Formula & Symmetry & Case & Method & Remark & ΔE$_{sub}$ [eV] \\
\hline
rhombohedral Pb$_{3}$SnTe$_{4}$ & R$\bar{3}$m, no. 166 & Sb atom occupying a Te lattice site (next to 3 Pb and 3 Sn), substitution level 1/16 & SCAN & doubtful: it includes the strain energy of another functional's geometry & 1.00 \\
CaH12O6Cl2 & P321 & S substituting for O (3-fold site), 1 in 12 & rVV10 & doubtful: it includes the strain energy of another functional's geometry & 3.21 \\
chalcopyrite cadmium germanium phosphide & I$\bar{4}$2d, no. 122 & Se atom occupying a Ge lattice site, substitution level 1/8 & r2SCAN+rVV10 & - & 2.65 \\
La6Ir2PtNi & R3 & Au substituting for Pt, 1 in 4 & r2SCAN & - & 0.96 \\
rhombohedral ordered PbS$_{0.25}$Se$_{0.25}$Te$_{0.5}$ & R$\bar{3}$m & P dopant on a Se site (P$_\text{Se}$), 1 in 4 & LDA & - & 1.49 \\
orthorhombic Sr$_{2}$Rh$_{4}$InAs$_{3}$ & C222, no. 21 & Au atom occupying a Rh lattice site (site 2 of 3), substitution level 1/12 & optB88-vdW & doubtful: it includes the strain energy of another functional's geometry & 0.80 \\
δ′-dititanium nitride & - & Cd atom occupying a Ti lattice site, substitution level 1/20 & PET-MAD-S 1.6 (machine-learned potential) & - & 3.41 \\
La3CuSiS7 & P63 & Bi substituting for Si, 1 in 4 & r2SCAN & - & 3.43 \\
SiO2 & Cmc21 & F substituting for O (site 2 of 5), 1 in 16 & r2SCAN & - & 4.03 \\
CsCl-type PdIn & - & Y atom occupying an In lattice site, substitution level 1/16 & r2SCAN & - & -1.11 \\
MgAl2O4 & Cmcm & Ag substituting for Al, 1 in 12 & r2SCAN & - & 9.87 \\
orthorhombic Cd$_{2}$GeAs$_{4}$ & Pnma, no. 62 & Au atom occupying a Cd lattice site, substitution level 1/8 & PBEsol & - & 0.38 \\
tetragonal ScCu$_{5}$Sn$_{2}$ & P4/mmm, no. 123 & Y atom occupying a Sc lattice site, substitution level 1/4 & r2SCAN+SOC & - & 0.17 \\
trigonal CaPdIn & P31m, no. 157 & Pt atom occupying a Pd lattice site (next to 3 Ca and 6 In), substitution level 1/9 & HSE06 & - & -0.33 \\
Ga2Te5 & I4/m & Ta substituting for Te (3-fold site), 1 in 20 & optB88-vdW & doubtful: it includes the strain energy of another functional's geometry & 3.24 \\
LN-type zinc metastannate & - & Sc atom occupying a Sn lattice site, substitution level 1/8 & HSE06 & doubtful: it includes the strain energy of another functional's geometry & -2.24 \\
epsilon-ditungsten carbide & - & Mg atom occupying a W lattice site, substitution level 1/18 & MS0 & doubtful: it includes the strain energy of another functional's geometry & -0.07 \\
cubic ordered Mg$_{0.25}$Hg$_{0.75}$Se & P$\bar{4}$3m, no. 215 & Bi atom occupying a Se lattice site, substitution level 1/16 & LDA & doubtful: it includes the strain energy of another functional's geometry & 2.10 \\
rhombohedral In$_{4}$Te$_{2}$SeS & R3m, no. 160 & P atom occupying a Te lattice site (site 2 of 2), substitution level 1/8 & LDA & doubtful: it includes the strain energy of another functional's geometry & 1.01 \\
spinel ZnGa2O4 & Fd-3m & Hf substituting for Ga, 1 in 8 & GAM & - & -1.60 \\
tetragonal Sn$_{6}$SiO$_{8}$ & I$\bar{4}$m2, no. 119 & Pt atom occupying a Sn lattice site, substitution level 1/12 & LDA & doubtful: it includes the strain energy of another functional's geometry & 3.83 \\
orthorhombic ordered Hf$_{0.25}$Ti$_{0.75}$O$_{2}$ & Immm, no. 71 & F atom occupying an O lattice site (site 2 of 3), substitution level 1/32 & r2SCAN & doubtful & -0.54 \\
hexagonal BaSb & P$\bar{6}$2m, no. 189 & K atom occupying a Ba lattice site (site 2 of 2), substitution level 1/18 & PET-OMat-S (machine-learned potential) & - & 1.37 \\
monoclinic SrAgO$_{2}$ & C2/m, no. 12 & Pt atom occupying an Ag lattice site (10-fold site), substitution level 1/6 & HSE06 & doubtful: it includes the strain energy of another functional's geometry & -1.18 \\
MgO2 & Pa-3 & Ru substituting for Mg, 1 in 8 & PBEsol & - & 4.19 \\
orthorhombic CaLaPdCu & Amm2, no. 38 & Y atom occupying a La lattice site, substitution level 1/6 & PET-MAD-S 1.6 (machine-learned potential) & - & -0.05 \\
BaRh2Sb & R-3m & Ge substituting for Sb, 1 in 8 & rev-vdW-DF2 & doubtful: it includes the strain energy of another functional's geometry & -0.25 \\
WMoSe2Te2 & Pmm2 & Sb substituting for Te (next to 3 W), 1 in 8 & rev-vdW-DF2 & doubtful: it includes the strain energy of another functional's geometry & 1.23 \\
hexagonal Bi$_{2}$Ge$_{3}$O$_{9}$ & P6$_{3}$/m, no. 176 & Ga atom occupying a Ge lattice site, substitution level 1/6 & MACE-MPA-0+D3(BJ) (machine-learned potential) & - & 1.10 \\
orthorhombic Zr$_{5}$Ga$_{2}$Sb & Fmmm, no. 69 & Ge atom occupying a Sb lattice site, substitution level 1/4 & r2SCAN+SOC & - & 0.38 \\
monoclinic Zr$_{8}$N$_{3}$O$_{2}$ & C2/m, no. 12 & Sn atom occupying a Zr lattice site (next to 2 N and 2 O), substitution level 1/16 & r2SCAN & - & 2.53 \\
tetragonal PtAgCu$_{2}$ & P4/mmm, no. 123 & Li atom occupying an Ag lattice site, substitution level 1/8 & r2SCAN & - & -0.38 \\